Simulation summary

Within r2SCAN, Nb5Al4 [#193] is found to have an imaginary part of the interband dielectric function at 3 eV of 16 and an imaginary part of the interband dielectric function at 5 eV of 9.1.
Ta2NbIr [#131] was studied in r2SCAN, where its Fermi-level density of states equals 0.38 per eV per atom.
Within r²SCAN+rVV10, NbF5 [#26] is found to have an average QTAIM charge of Nb of 3.14 e and an average QTAIM charge of F of -0.63 e.
Within r²SCAN+U+rVV10, Cs2MoI2Cl4 [#139] is found to have a conduction-band effective mass parallel to the ab plane of 4.1 m₀.
PbHBrF2 [#11] was studied in r2SCAN, where its shortest H–F bond length equals 0.98 Å, its shortest Pb–F bond length equals 2.57 Å and its shortest Pb–Br bond length equals 2.99 Å.
Within r2SCAN, Mg2AgIn2 [Amm2] is found to have an imaginary part of the interband dielectric function at 3 eV of 5.8 and an imaginary part of the interband dielectric function at 5 eV of 1.4.
Rb2BaOs2O7 [#139] was studied in r2SCAN, where its number of electrons in occupied 2p states per O atom equals 5.0 and its occupied O 2p band center relative to the valence band maximum equals -3.93 eV.
YMgPtZn [#216] was studied in r2SCAN, where its average QTAIM charge of Y equals 1.65 e, its average QTAIM charge of Mg equals 1.55 e, its average QTAIM charge of Pt equals -2.35 e and its average QTAIM charge of Zn equals -0.85 e.
Sr3Ca4Sn3N2 [#65] was studied in r2SCAN, where its E_f equals -0.88 eV atom⁻¹.
FeVO4 [#74] was studied in r²SCAN+U, where its mean Bader atomic volume of iron equals 7.5 Å^3, its mean Bader atomic volume of vanadium equals 6.7 Å^3 and its mean Bader atomic volume of oxygen equals 12.2 Å^3.
Within r2SCAN, Y5AsSe4 [#71] is found to have a number of electrons in occupied 4d states per Y atom of 2.1, a number of electrons in occupied 4s states per As atom of 1.5, a centre of gravity of the occupied As 4s states with respect to the Fermi energy of -11.65 eV, a number of electrons in occupied 4p states per As atom of 4.0, a centre of gravity of the occupied As 4p states with respect to the Fermi energy of -3.49 eV and a number of electrons in occupied 4p states per Se atom of 4.6.
Pu2Ti2O5Se2 [#139] was studied in r2SCAN, where its number of electrons in occupied 2p states per O atom equals 4.8, its centre of gravity of the occupied O 2p states with respect to the Fermi energy equals -5.28 eV, its number of electrons in occupied 4p states per Se atom equals 4.4 and its centre of gravity of the occupied Se 4p states with respect to the Fermi energy equals -2.73 eV.
Y3PdZn8 [R3m] was studied in r2SCAN, where its mean Bader atomic volume of yttrium equals 16.1 Å^3, its mean Bader atomic volume of palladium equals 22.3 Å^3 and its mean Bader atomic volume of zinc equals 17.6 Å^3.
Within r2SCAN, Hf4RhCu3 [#47] is found to have a magnetization M of 0.00 Bohr magnetons per atom.
InGeTe [#166] was studied in r²SCAN+rVV10, where its number of electrons in occupied 5s states per In atom equals 1.1, its centre of gravity of the occupied In 5s states with respect to the Fermi energy equals -6.18 eV, its number of electrons in occupied 5p states per In atom equals 1.8, its number of electrons in occupied 4s states per Ge atom equals 1.3, its centre of gravity of the occupied Ge 4s states with respect to the Fermi energy equals -9.03 eV and its number of electrons in occupied 4p states per Ge atom equals 2.7.
ZrRu4Zn2Ge [#123] was studied in r2SCAN, where its mean atomic spin moment of ruthenium including its induced spin density equals 0.29 μB.
Within r²SCAN+rVV10, Cd2Sn2AsP3 [#5] is found to have an elastic constant C44 of 39.4 GPa, an elastic constant C55 of 26.2 GPa, an elastic constant C66 of 40.8 GPa, an elastic constant C15 of -11.4 GPa, an elastic constant C25 of 0.4 GPa and an elastic constant C35 of 9.9 GPa.
Within r2SCAN, BaCa3Pd [Cm] is found to have a shortest Ca–Pd bond length of 2.85 Å, a shortest Ba–Pd bond length of 3.10 Å and a shortest Ba–Ca bond length of 4.06 Å.
Y2Pd3CuSn4 [P-4m2] was studied in r2SCAN, where its shortest Pd–Sn bond length equals 2.57 Å, its shortest Cu–Sn bond length equals 2.62 Å and its shortest Y–Sn bond length equals 3.31 Å.
Ca2MgIr3Si4 [P-4m2] was studied in r2SCAN, where its number of electrons in occupied 5d states per Ir atom equals 8.3, its centre of gravity of the occupied Ir 5d states with respect to the Fermi energy equals -3.24 eV, its number of electrons in occupied 3p states per Si atom equals 3.1 and its centre of gravity of the occupied Si 3p states with respect to the Fermi energy equals -3.64 eV.
Within r2SCAN, LaNbB4 [#191] is found to have an imaginary part of the interband dielectric function at 0.5 eV of 32, an imaginary part of the interband dielectric function at 0.75 eV of 33, an imaginary part of the interband dielectric function at 1 eV of 36, an imaginary part of the interband dielectric function at 1.25 eV of 32, an imaginary part of the interband dielectric function at 1.5 eV of 27 and an imaginary part of the interband dielectric function at 2 eV of 24.
Within r2SCAN, Cu(AsF6)F [#74] is found to have a magnetization M of 0.00 Bohr magnetons per atom.
Within r2SCAN, PtCu4Ga [#164] is found to have a bulk resistivity times mean free path along the axis where the product is largest of 8.76 ×10⁻¹⁶ Ω m².
MnTaSe4 [#10] was studied in r²SCAN+rVV10, where its abs(CQ) for Ta equals 1131 MHz and its highest-frequency Ta NQR line equals 235 MHz.